{"formula": "Ba₃CdF₈", "sg": "No. 6", "case": "V_F⁰ (site 6 of 8), 24-atom simulation cell", "xc": "DFT-PBEsol", "average outward breathing displacement of the defect's nearest neighbours [angstrom]": -0.168, "greatest distance moved by any host atom [angstrom]": 0.732}
{"formula": "NbTi₃Si₄", "sg": "No. 47", "case": "V_Nb⁰, 32-atom simulation cell", "xc": "DFT-PBE", "average outward breathing displacement of the defect's nearest neighbours [angstrom]": -0.069, "greatest distance moved by any host atom [angstrom]": 0.101}
{"formula": "Al₂PAs", "sg": "No. 166", "case": "P_Al⁰, 52-atom simulation cell", "xc": "DFT-PBE", "average outward breathing displacement of the defect's nearest neighbours [angstrom]": -0.008, "greatest distance moved by any host atom [angstrom]": 0.108}
{"formula": "SnPb₂CGe₂", "sg": "No. 156", "case": "Ge_Sn⁰, 24-atom simulation cell", "xc": "DFT-PBE", "average outward breathing displacement of the defect's nearest neighbours [angstrom]": -0.147, "greatest distance moved by any host atom [angstrom]": 0.147}
{"formula": "AlInPSb", "sg": "No. 25", "case": "V_Al⁰, 32-atom simulation cell", "xc": "DFT-PBEsol", "average outward breathing displacement of the defect's nearest neighbours [angstrom]": -0.307, "greatest distance moved by any host atom [angstrom]": 0.568}
{"formula": "h-TiAl₂", "case": "V_Al⁰ (site 1 of 3), 36-atom simulation cell", "xc": "DFT-PBEsol", "average outward breathing displacement of the defect's nearest neighbours [angstrom]": -0.020, "greatest distance moved by any host atom [angstrom]": 0.084}
{"formula": "MgZn₂O₃", "sg": "No. 156", "case": "V_Zn⁰ (site 4 of 4), 36-atom simulation cell", "xc": "DFT-PBEsol", "average outward breathing displacement of the defect's nearest neighbours [angstrom]": 0.261, "greatest distance moved by any host atom [angstrom]": 0.299}
{"formula": "C49 hafnium disilicide", "sg": "No. 63", "case": "V_Si⁰ (next to 4 Hf and 4 Si), 30-atom simulation cell", "xc": "DFT-r2SCAN", "average outward breathing displacement of the defect's nearest neighbours [angstrom]": 0.004, "greatest distance moved by any host atom [angstrom]": 0.073}
{"formula": "cobalt triantimonide skutterudite", "case": "V_Sb⁰, 32-atom simulation cell", "xc": "DFT-r2SCAN", "average outward breathing displacement of the defect's nearest neighbours [angstrom]": 0.055, "greatest distance moved by any host atom [angstrom]": 0.401}
{"formula": "SiGe₅N₈", "sg": "No. 6", "case": "Si_Ge⁰ (site 5 of 5), 28-atom simulation cell", "xc": "DFT-r2SCAN", "average outward breathing displacement of the defect's nearest neighbours [angstrom]": -0.081, "greatest distance moved by any host atom [angstrom]": 0.087}
{"formula": "C15 MgCu₂", "case": "Cu_Mg⁰, 24-atom simulation cell", "xc": "DFT-PBE", "average outward breathing displacement of the defect's nearest neighbours [angstrom]": -0.037, "greatest distance moved by any host atom [angstrom]": 0.131}
{"formula": "Cd2ZnSeTe2", "sg": "P3m1", "case": "neutral Zn vacancy, 24-atom cell", "xc": "DFT-PBEsol", "average outward breathing displacement of the defect's nearest neighbours [angstrom]": -0.174, "greatest distance moved by any host atom [angstrom]": 0.416}